Simulation summary

MS1 run on AlHf₄P (space group I422, tetragonal), (100) face, thickness t = 6.5 Å finished: density of states within about 0.2 eV of the Fermi energy = 0.685 states/eV per atom
r²SCAN+D3(BJ) run on La3Ir3Ga2 (space group Cmcm), (010) surface, 11.8 Å film finished: density of states within about 0.2 eV of the Fermi energy = 0.517 states/eV per atom
HSE run on Al₃Au₄ (space group I4/mmm, tetragonal), (110) face, thickness t = 7.3 Å (remark: doubtful) finished: density of states within about 0.2 eV of the Fermi energy = 0.296 states/eV per atom
LDA run on Rh₃MnSc₂ (space group Cmmm, orthorhombic), (100) face, thickness t = 8.7 Å finished: density of states within about 0.2 eV of the Fermi energy = 0.609 states/eV per atom, spin polarization P close to the Fermi level = -12.52 %, largest local spin magnetic moment μ_spin = 4.025 Bohr magnetons
LDA run on RhTi₂Si₂ (space group P4/mbm, tetragonal), (100) face, thickness t = 6.1 Å finished: density of states within about 0.2 eV of the Fermi energy = 0.847 states/eV per atom
r²SCAN+rVV10 run on MoRu2Ni (space group Imm2), (100) surface, 8.1 Å film finished: density of states within about 0.2 eV of the Fermi energy = 1.127 states/eV per atom
HSE run on Ga₃Nb₄Ta (space group I4/mcm, tetragonal), (101) face, thickness t = 11.3 Å (remark: doubtful: the average over energy may be far from the value at the Fermi level itself, and can even change the other way) finished: density of states within about 0.2 eV of the Fermi energy = 0.637 states/eV per atom
r²SCAN+D3(BJ) run on V2Sn3Se10 (space group C2/m), sheet, 1 layer finished: density of states within about 0.2 eV of the Fermi energy = 0.293 states/eV per atom, spin polarization P close to the Fermi level = 73.74 %, largest local spin magnetic moment μ_spin = 1.332 Bohr magnetons
GGA-PBEsol run on Sc5Co2In4 (space group Pbam), (100) surface, 7.5 Å film finished: density of states within about 0.2 eV of the Fermi energy = 0.748 states/eV per atom
GGA-PBEsol run on PdTi (space group P2₁/m, monoclinic), (010) face, thickness t = 9.0 Å finished: density of states within about 0.2 eV of the Fermi energy = 1.423 states/eV per atom
HISS run on ScCuIn (space group P-62m), (10-10) surface, 19.0 Å film (remark: doubtful) finished: density of states within about 0.2 eV of the Fermi energy = 0.319 states/eV per atom
r²SCAN run on Ti₃Nb₂C₅ (space group C2/m, monoclinic), (110) face, thickness t = 8.7 Å finished: density of states within about 0.2 eV of the Fermi energy = 0.312 states/eV per atom
LDA run on TiZr₄C₅ (space group I4/mmm, tetragonal) finished: density of states within about 0.2 eV of the Fermi energy = 0.150 states/eV per atom
HSE03 run on AgPd₂Zr (space group P4/mmm, tetragonal) finished: density of states within about 0.2 eV of the Fermi energy = 0.278 states/eV per atom, Fermi velocity averaged over the Fermi surface = 7.364 10⁵ m/s
HSE run on AgLa₂Sr (space group P4mm, tetragonal), (110) face, thickness t = 8.0 Å finished: density of states within about 0.2 eV of the Fermi energy = 0.949 states/eV per atom
LDA run on Sr2Ca2Mg (space group I4/mmm) finished: density of states within about 0.2 eV of the Fermi energy = 1.216 states/eV per atom
GGA-PBEsol run on Sc3PdAl3Si2 (space group P-62m), (10-10) surface, 11.4 Å film finished: density of states within about 0.2 eV of the Fermi energy = 0.337 states/eV per atom
r²SCAN+rVV10 run on Bi₂In₆Ni (space group P6̄2m, hexagonal), (101̄0) face, thickness t = 20.6 Å (remark: doubtful) finished: density of states within about 0.2 eV of the Fermi energy = 0.420 states/eV per atom
optB86b-vdW run on Pd₃MgP (space group P2₁/m, monoclinic) finished: density of states within about 0.2 eV of the Fermi energy = 0.427 states/eV per atom
r²SCAN run on AgNiSr₃ (space group C2/m, monoclinic), (110) face, thickness t = 12.0 Å finished: density of states within about 0.2 eV of the Fermi energy = 0.796 states/eV per atom
r²SCAN+SOC run on Al₃PtRu₄Ti₂ (space group R3m, rhombohedral), (112̄0) face, thickness t = 4.3 Å finished: density of states within about 0.2 eV of the Fermi energy = 0.719 states/eV per atom
vdW-DF-cx run on Y₂AsSb (space group P6₃/mmc, hexagonal) finished: density of states within about 0.2 eV of the Fermi energy = 0.181 states/eV per atom
r²SCAN+rVV10 run on In₄AgRh₅ (space group P4/mmm, tetragonal), (101) face, thickness t = 9.4 Å finished: density of states within about 0.2 eV of the Fermi energy = 0.559 states/eV per atom
HSE12s run on TiNbV (space group P4/nmm), (110) surface, 4.5 Å film finished: density of states within about 0.2 eV of the Fermi energy = 1.234 states/eV per atom